DFT results

CdCsI2Br in P4/mmm, No. 123 was studied in MACE-MPA-0 (machine-learned potential) (remark: doubtful: the cell and its end members may not have kept one structure), where its ΔE_mix vs. Pm-3m CsCdBr3 and Pm-3m CsCdI3 equals 4.402 meV per atom.
A (11-20)-oriented surface of ordered CdS0.5Se0.5 in P3m1, No. 156 (t_film = 4.2 Å) was studied in DFT (PBEsol), where its ionisation energy equals 6.02 eV.
Within DFT (PBEsol), a neutral Nb vacancy in NbVO4 in I41md (36-atom cell) is found to have a density of states within about 0.4 eV of the Fermi energy of 0.312 states/eV per atom, a spin polarization P close to the Fermi level of 75.56 %, a total spin magnetic moment of the cell of 7 Bohr magnetons and a maximum site-projected spin moment of 1.229 Bohr magnetons.
A neutral vacant Mo site (Va_Mo) (next to 1 S, 2 Se and 3 Te) in Mo4S3Se2Te3 in Cm, No. 8 (24-atom supercell) was studied in rev-vdW-DF2, where its average nearest-neighbor outward relaxation at the defect site equals -0.032 Å and its maximum displacement of a host atom from its unrelaxed position equals 0.551 Å.
The (110) surface of ScInN2 in P4/mmm (6.8 Å film) was studied in SevenNet-0 (machine-learned potential), where its surface energy σ equals 0.85 J m-2.
Within PBE+D2, a (10-10)-oriented surface of intermetallic Ni2In3 in P-3m1, No. 164 (t_film = 11.5 Å) (remark: doubtful: it includes the strain energy of another functional's geometry) is found to have a surface energy σ of 1.72 J m-2.
Within DFT (PBEsol), Zr3HfCN3 in I4mm, No. 107 is found to have a unit-cell parameter a of 4.567 Å and a lattice parameter c of 9.147 Å.
A (001)-oriented surface of anhydrite (CaSO4) (t_film = 10.5 Å) was studied in HSE06 hybrid DFT, where its electron affinity (EA) equals 1.14 eV.
Within DFT (PBEsol), Al substituting for Sn (site 1 of 9) in Sn9Si in R3m (3.7% Al) is found to have a unit-cell parameter a of 4.519 Å, a lattice parameter c of 55.75 Å, an average distance from the impurity site to the 4 nearest atoms of 2.620 Å and a relative variation of the volume per atom of -1.285 %.
A (10-10)-oriented surface of WN (tungsten nitride) in P6_3mc, No. 186 (t_film = 7.5 Å) was studied in DFT (PBE), where its density of states within about 0.4 eV of the Fermi energy equals 0.574 states/eV per atom.
The (11-20) surface of ZnPtAs2 in R3m (8.2 Å film) was studied in SevenNet-l3i5 (machine-learned potential), where its surface energy σ equals 0.02 J m-2.
MgZnO2 in I212121 (under -1% of biaxial strain in the (100) plane) was studied in DFT (PBEsol), where its unit-cell parameter a equals 4.497 Å, its cell length b equals 4.610 Å and its lattice parameter c equals 9.100 Å.
A neutral Cd vacancy (next to 3 S and 1 Te) in Cd2MgZnS3Te in Pm (32-atom cell) was studied in r2SCAN meta-GGA, where its average nearest-neighbor outward relaxation at the defect site equals -0.134 Å and its maximum displacement of a host atom from its unrelaxed position equals 0.182 Å.
Within r2SCAN meta-GGA, a (100)-oriented surface of ordered AlP0.6As0.4 in Imm2, No. 44 (t_film = 3.9 Å) is found to have an ionisation energy of 6.14 eV.
Within DFT-LDA, perovskite SnBaO3 is found to have a longitudinal sound velocity vl (polycrystalline) of 6.481 km s⁻¹, an isotropic aggregate VS of 3.780 km s⁻¹ and a θD from the mean sound velocity of 519.9 K. Experiment gives it a longitudinal speed of sound of 6150 m/s (cubic, single crystal, 298 K), a transverse speed of sound of 3333 m/s, or 3.333 km/s (cubic, single crystal, 298 K) and a Debye temperature of 522 K (cubic, ceramic, from elastic constants, about 95% dense, ultrasonic pulse-echo).
NaSr3IrO6 (sodium strontium iridium oxide) in R-3c, No. 167 was studied in PW91, where its net magnetization equals 0.18 Bohr magnetons per atom.
Within r2SCAN meta-GGA, a zinc-on-boron substitution (next to 3 As and 1 Sb) in GaB2AsSb2 in P3m1, trigonal (1 of 8 replaced) is found to have a substitution energy of -2.03 eV.
A (101)-oriented surface of BiSc2O4Br in P4/mmm, No. 123 (t_film = 3.6 Å) was studied in HSEsol, where its ionisation energy equals 6.49 eV.
HfGeSn4N8 in Pm, No. 6 was studied in DFT (PBEsol), where its CBM effective mass equals 0.17 m_e.
A (10-10)-oriented surface of LuS (lutetium sulfide) in P6_3/mmc, No. 194 (t_film = 18.8 Å) was studied in vdW-DF2 (remark: doubtful), where its DOS at EF equals 0.686 states/eV per atom.
A neutral vacant Hf site (Va_Hf) (next to 5 C and 1 N) in Hf3C2N in I4/mmm, No. 139 (30-atom supercell, elemental reference states) was studied in r2SCAN meta-GGA (remark: doubtful: it includes the strain energy of another functional's geometry), where its defect formation enthalpy ΔHf equals 7.33 eV.
Pt2SSe2Te in P3m1, No. 156 was studied in LDA+SOC, where its density of states within about 0.4 eV of the Fermi energy equals 0.312 states/eV per atom.
Within PBE+D3(BJ), a neutral vacant Nb site (Va_Nb) (next to 3 S and 3 Se) in ordered NbS1.5Se0.5 in P3m1, No. 156 (24-atom supercell, elemental reference states) is found to have a defect formation enthalpy ΔHf of 4.76 eV.
IrPtSi2 in Pmc21 was studied in PET-OMAD-S (machine-learned potential), where its lowest Γ-point phonon frequency excluding acoustic modes (imaginary reported as negative) equals 55.65 cm^-1.
Within PET-OMAD-S (machine-learned potential), ThCr2Si2-type Rh2BaAs2 is found to have an average volume per atom of 20.8 Å³ per atom.
Neutral H in an interstitial position (H_i) in rutile SnO2 in P4_2/mnm, No. 136 (24-atom supercell, Sn-rich conditions) was studied in DFT (PBE), where its defect formation enthalpy ΔHf equals 0.45 eV.
Within r2SCAN meta-GGA, a (001)-oriented surface of orthorhombic PtSi (t_film = 5.9 Å) is found to have a surface energy σ of 1.58 J m-2.
The (001) surface of diamond cubic Si in Fd-3m (9.5 Å film, hydrogen-capped) was studied in DFT (PBEsol), where its centre-to-centre vertical distance between the film's highest and lowest atoms other than hydrogen equals 8.100 Å and its shortest distance between non-H atoms equals 2.342 Å.
Within SevenNet-l3i5 (machine-learned potential), the (110) surface of Ti2CuAl in Pmmm (9.2 Å film) is found to have a surface energy σ of 1.40 J m-2.
A nanosheet of BiSb5Te9 in Cm, No. 8 (2 layers thick) was studied in PBE+D3(BJ), where its CBM effective mass equals 0.09 m_e.
Within DFT-LDA, a (100)-oriented surface of CuBaTeF in P4/nmm, No. 129 (t_film = 8.6 Å) is found to have an ionisation energy of 3.47 eV.
Within HSE06@PBE, a (11-20)-oriented surface of ordered In0.5Al0.5Sb in R3m, No. 160 (t_film = 9.1 Å) is found to have a calculated energy gap of 1.35 eV.